formula, symmetry, case, theory, remark, result, experiment
SrCaCdTeO₆, Cm, -, HSEsol+SOC, without LO-TO splitting, highest phonon wavenumber at q = 0 (without LO–TO splitting) 764 cm^-1, -
NbRu₃, I4/mmm, -, DFT (r2SCAN), -, bulk resistivity at room temperature 17.6 micro-ohm cm, -
Ba₄PBiO, I4mm, -, hybrid DFT (HSE06), -, formation energy -1.59 eV per atom, -
stannite Cu₂ZnSiTe₄, I4̄2m, -, DD-RSH-CAM, -, calculated Eg^dir 1.276 eV, band gap 1.47 eV (tetragonal)
Al4NP2As, Pmm2, +0.5% uniaxial strain along [001], DFT (PBEsol), -, lowest q = 0 optical phonon frequency ν_opt (minus sign if imaginary) 87.95 cm^-1, -
Sn2Si2Ge, R3m, -0.8% uniaxial strain along [0001], DFT (r2SCAN), -, "mean density of states in a window of roughly ±0.2 eV centred on EF 0.027 states/eV per atom; strain energy 0.681 meV per atom; uniaxial stress (+ tensile, − compressive) -1.044 GPa", -
Cs₂LiAlH₆, P3̄m1, -, PET-MAD-S 1.6 (machine-learned potential), -, elastic modulus C44 7.64 GPa; max. Γ phonon freq. (computed cell) 1468 cm^-1; polycrystalline Poisson's ratio ν (Hill average) 0.229; longitudinal acoustic velocity (polycrystalline average) 3.234 km/s; shear sound speed (polycrystalline) 1.918 km/s; Debye temperature from elastic constants 249.6 K, -
MgSeO4, I-4, -, SevenNet-l3i5+D3(BJ) (machine-learned potential), without LO-TO splitting, highest phonon wavenumber at q = 0 (without LO–TO splitting) 863 cm^-1, -
In2Ga3NAs4, R3m, -, SG4, without LO-TO splitting, highest phonon wavenumber at q = 0 (without LO–TO splitting) 563 cm^-1, -
CaCd₂ZnS₄, R3m, -, DFT (LDA), -, formation energy -1.01 eV per atom, -
RbMg₄P₂As, P4/mmm, +1.2% uniaxial strain parallel to [100], DFT (PBEsol), -, lowest q = 0 optical phonon frequency ν_opt (minus sign if imaginary) 29.98 cm^-1, -
Hf₂RuZn, P4/mmm, -, DFT (PBEsol), -, mean density of states in a window of roughly ±0.2 eV centred on EF 0.388 states/eV per atom; mean carrier speed at the Fermi energy 3.529 10⁵ m/s; G_VRH 70.89 GPa; Hill-averaged Young's modulus 185.3 GPa; elastic modulus C11 265.0 GPa; elastic modulus C12 113.8 GPa, -
TiAuZn, P4mm, -, SOGGA, -, magnetization M 0.07 μ_B/atom, -
Zr₄Ge₂CN, P3̄m1, -, PET-OMat-S (machine-learned potential), -, G_VRH 75.25 GPa; Hill-averaged Young's modulus 192.6 GPa; elastic modulus C11 230.7 GPa; elastic modulus C12 102.4 GPa; elastic modulus C13 107.0 GPa; elastic modulus C33 219.4 GPa, -
ScCu2AlO4, P-3m1, -, PET-OMat-S (machine-learned potential), -, lowest q = 0 optical phonon frequency ν_opt (minus sign if imaginary) 51.50 cm^-1; directionally averaged lattice thermal conductivity κL at 300 K 12.66 W/(m·K); in-plane (⊥ c) lattice thermal conductivity at 300 K 10.46 W/(m·K); κL along the c axis at 300 K 17.07 W/(m·K); average κL at 300 K (isotopically pure) 12.79 W/(m·K), -
Hg2SnSiP4, I-4, -, DFT (r2SCAN), -, electron effective mass 0.07 m₀, -